Calculated properties

Formula, Space group, Method, Result
NaVCl₄, "C2/c, no. 15", HSE06, maximum absolute site-projected moment within V spheres 1.74 μB
zircon-type DyVO₄, -, r²SCAN shifted to the HSE06 gap, static refractive index n(0) 2.03; high-frequency dielectric constant 4.13; refractive index n (λ = 589 nm) 2.08; birefringence in the long-wavelength limit 0.170; Δn(589 nm) 0.185; Abbe number Vd 29
RbKGeSe₂S, "C2/m, no. 12", r²SCAN+rVV10, avg. Bader charge (Rb) 0.83 e; avg. Bader charge (K) 0.82 e; avg. Bader charge (Ge) 1.15 e; avg. Bader charge (Se) -0.87 e; avg. Bader charge (S) -1.07 e
LiBe₂PH₂, "P2₁/m, no. 11", r²SCAN, shortest Be–H bond length 1.48 angstrom; shortest Li–H bond length 2.15 angstrom; shortest Be–P bond length 2.17 angstrom
Na₂Rh₂NpS₆, "C2/m, no. 12", r²SCAN, avg. Bader charge (Na) 0.86 e; avg. Bader charge (Rh) 0.60 e; avg. Bader charge (Np) 1.97 e; avg. Bader charge (S) -0.82 e
Hf₄Bi₂SbP, "P3̄m1, no. 164", r²SCAN, mean atomic volume 23.1 A^3/atom
YScO₂Te, "P2₁/m, no. 11", r²SCAN + SOC, spin-orbit-induced spin splitting in the valence band 0.00 meV; valence-band spin-splitting coefficient α 0.00 eV Å; energy separation of the spin-split conduction bands 0.00 meV; conduction band spin splitting parameter αc 0.00 eV Å
PbNi₂F₉, "C2, no. 5", HSE06, maximum absolute site-projected moment within Ni spheres 1.68 μB